PBE0-D3(BJ)//ωB97X-D3(BJ) predicts that the gas-phase silylation Ni(Me-amd)2 + SiH4 → Ni(Me-amd)(SiH3) + HMe-amd (HMe-amd: N,N'-dimethylacetamidine, Me-amd: N,N'-dimethylacetamidinate) (remark: not checked against measurements; the saddle lies below the separated products; part of the path wasn't followed, so the barrier may be higher) has an enthalpy barrier at 298 K with respect to the free reactants on the singlet potential energy surface of 53.0 kJ/mol.
CCSD(T)//ωB97X-D3(BJ) gives the vapor-phase ligand metathesis of RhHCl2 with SiH4 giving RhH2Cl and SiH3Cl (remark: not checked against measurements; a large T1 diagnostic; its basis overbinds saddles with such heavy atoms, so the barrier is probably too low) a ΔH‡(298 K) relative to separated reactants on the triplet surface of 64.0 kJ/mol.
ωB97M-V//ωB97X-D3(BJ) gives the gas-phase ligand exchange MoH2(EtCp)2 + SiH2Cl2 → MoH(EtCp)2Cl + SiH3Cl (remark: not checked against measurements) an enthalpy barrier at 298 K with respect to the free reactants on the singlet potential energy surface of 115.8 kJ/mol.
CCSD(T)//ωB97X-D3(BJ) gives vapor-phase HF addition to MoO2Br2 producing MoO(OH)Br2F (remark: not checked against measurements; its basis overbinds saddles with such heavy atoms, so the barrier is probably too low) an enthalpy barrier at 298 K with respect to the free reactants on the singlet potential energy surface of 67.4 kJ/mol.
PW6B95-D3(BJ)//ωB97X-D3(BJ) gives the gas-phase ligand exchange Mo((CH3)3CN)2(N(CH3)2)2 + SiH2Cl2 → MoH((CH3)3CN)2(N(CH3)2) + SiHCl2N(CH3)2 (remark: not checked against measurements) an enthalpy barrier at 298 K with respect to the free reactants on the singlet potential energy surface of -15.4 kJ/mol.
PW6B95-D3(BJ)//ωB97X-D3(BJ) predicts that the gas-phase protolysis ScCp2Cl + HI → ScCpClI + CpH (remark: the same calculation in ωB97M-V missed its lab check on activation energies; the saddle lies below the separated products) has an enthalpy barrier at 298 K with respect to the free reactants on the singlet potential energy surface of 0.1 kJ/mol.
PBE0-D3(BJ)//ωB97X-D3(BJ) predicts that the abstraction SiCl(CH3)3(g) + SiCl3(g) → Si(CH3)3(g) + SiCl4(g) (remark: the same calculation in ωB97M-V missed its lab check on activation energies) has an activation enthalpy ΔH‡ at 298 K for the doublet pathway from isolated reactants of 75.3 kJ/mol.
PBE0-D3(BJ)//ωB97X-D3(BJ) predicts that the gas-phase oxidative addition Pt(CH3)2(CO)2 + CH3CH2I → Pt(C2H5)(CH3)2I(CO)2 (remark: the same calculation in ωB97M-V missed its lab check on activation energies; backside and radical paths weren't searched) has an enthalpy barrier at 298 K with respect to the free reactants on the singlet potential energy surface of 190.4 kJ/mol.
ωB97M-V//ωB97X-D3(BJ) predicts that the gas-phase reaction GeCl4 + PH3 → GeCl3PH2 + HCl (remark: this method missed its lab check on activation energies) has an enthalpy barrier at 298 K with respect to the free reactants on the singlet potential energy surface of 153.3 kJ/mol.
PBE0-D3(BJ)//ωB97X-D3(BJ) gives the gas-phase reaction AlF3 + HBr → AlBrF2 + HF (remark: the same calculation in ωB97M-V missed its lab check on activation energies; the saddle lies below the separated products) an enthalpy barrier at 298 K with respect to the free reactants on the singlet potential energy surface of -31.3 kJ/mol.
PW6B95-D3(BJ)//ωB97X-D3(BJ) predicts that the oxidative addition of HCl to Ir(hfac)(CO)2 in the gas phase, giving IrH(hfac)Cl(CO)2 (hfac: hexafluoroacetylacetonate) (remark: the same calculation in ωB97M-V missed its lab check on activation energies) has an enthalpy barrier at 298 K with respect to the free reactants on the singlet potential energy surface of 82.8 kJ/mol.
PBE0-D3(BJ)//ωB97X-D3(BJ) predicts that the protonolysis reaction NbCl5 + CH3C(O)OH → Nb(CH3C(O)O)Cl4 + HCl in the gas phase (remark: the same calculation in ωB97M-V missed its lab check on activation energies) has an enthalpy barrier at 298 K with respect to the free reactants on the singlet potential energy surface of 1.2 kJ/mol.
r2SCAN-D4//ωB97X-D3(BJ) gives the gas-phase silylation Ti(N(CH3)2)2Cl2 + Si2H6 → Ti(N(CH3)2)(SiH3)Cl2 + SiH3N(CH3)2 (remark: not checked against measurements) an enthalpy barrier at 298 K with respect to the free reactants on the singlet potential energy surface of 103.2 kJ/mol.
ωB97M-V//ωB97X-D3(BJ) gives the gas-phase reaction NiCl2 + PH3 → Ni(PH2)Cl + HCl (remark: this method missed its lab check on activation energies; the saddle lies below the separated products) a ΔH‡(298 K) relative to separated reactants on the triplet surface of 78.6 kJ/mol.
PBE0-D3(BJ)//ωB97X-D3(BJ) gives the gas-phase reaction Al(CH3)2Cl + PH3 → Al(CH3)2(PH2) + HCl (remark: the same calculation in ωB97M-V missed its lab check on activation energies; the saddle lies below the separated products) an enthalpy barrier at 298 K with respect to the free reactants on the singlet potential energy surface of 83.5 kJ/mol.
ωB97M-V//ωB97X-D3(BJ) gives the abstraction reaction CH3 + Sc(N(CH3)2)3 → Sc(CH3NCH2)(N(CH3)2)2 + CH4 (gas phase) (remark: this method missed its lab check on activation energies) an activation enthalpy ΔH‡ at 298 K for the doublet pathway from isolated reactants of 7.9 kJ/mol.
ωB97M-V//ωB97X-D3(BJ) gives the gas-phase protolysis Pt(MeCp)(CH3)2F + HF → Pt(MeCp)(CH3)F2 + CH4 (remark: this method missed its lab check on activation energies; part of the path wasn't followed, so the barrier may be higher) an enthalpy barrier at 298 K with respect to the free reactants on the singlet potential energy surface of 153.8 kJ/mol.